[DFT-r2SCAN] orthorhombic HfZr2IrAu2Al3 in Amm2, No. 38, 193Ir nuclear gamma resonance (NGR) spectrum: ΔEQ(Ir) = -2.06 mm/s, principal component of the electric field gradient at the iridium site = -13.3 ×10²¹ V/m², asymmetry parameter of the electric field gradient at Ir = 0.06
[DFT-r2SCAN] orthorhombic VRhIrPt in Pmmm, No. 47, 193Ir nuclear gamma resonance (NGR) spectrum: ΔEQ(Ir) = -0.87 mm/s, principal component of the electric field gradient at the iridium site = -5.62 ×10²¹ V/m², asymmetry parameter of the electric field gradient at Ir = 0.23
[DFT-r2SCAN] Y4AuC2 in Cmcm, 197Au Mössbauer spectrum: ΔEQ(Au) = -1.68 mm/s, principal component of the electric field gradient at the gold site = -14.2 ×10²¹ V/m², asymmetry parameter of the electric field gradient at Au = 0.84
[DFT-r2SCAN] cubic Sr3Ir4Zn4 in I-43m, No. 217, 193Ir nuclear gamma resonance (NGR) spectrum: ΔEQ(Ir) = -3.71 mm/s, principal component of the electric field gradient at the iridium site = -24.0 ×10²¹ V/m², asymmetry parameter of the electric field gradient at Ir = 0.00
[r2SCAN+rVV10] trigonal BiAuSe in P3m1, No. 156, 197Au nuclear gamma resonance (NGR) spectrum: ΔEQ(Au) = -0.23 mm/s, principal component of the electric field gradient at the gold site = -2.21 ×10²¹ V/m², asymmetry parameter of the electric field gradient at Au = 0.00
[DFT-r2SCAN] orthorhombic RhIrO4 in Cmmm, No. 65, 193Ir nuclear gamma resonance (NGR) spectrum: ΔEQ(Ir) = -3.46 mm/s, principal component of the electric field gradient at the iridium site = -20.4 ×10²¹ V/m², asymmetry parameter of the electric field gradient at Ir = 0.79
[DFT-r2SCAN] monoclinic La3Y2Ir2 in C2/m, No. 12, 193Ir nuclear gamma resonance (NGR) spectrum: ΔEQ(Ir) = 2.31 mm/s, principal component of the electric field gradient at the iridium site = 14.4 ×10²¹ V/m², asymmetry parameter of the electric field gradient at Ir = 0.48
[DFT-r2SCAN] Li2AuNpO6 in C2/m, 197Au Mössbauer spectrum: ΔEQ(Au) = 1.32 mm/s, principal component of the electric field gradient at the gold site = 11.9 ×10²¹ V/m², asymmetry parameter of the electric field gradient at Au = 0.55
[DFT-r2SCAN] rhombohedral Ir2PdSn4 in R-3m, No. 166, 193Ir nuclear gamma resonance (NGR) spectrum: ΔEQ(Ir) = -2.73 mm/s, principal component of the electric field gradient at the iridium site = -17.7 ×10²¹ V/m², asymmetry parameter of the electric field gradient at Ir = 0.00
[DFT-r2SCAN] tetragonal Sc4AuGa3 in P4/mmm, No. 123, 197Au nuclear gamma resonance (NGR) spectrum: ΔEQ(Au) = -0.12 mm/s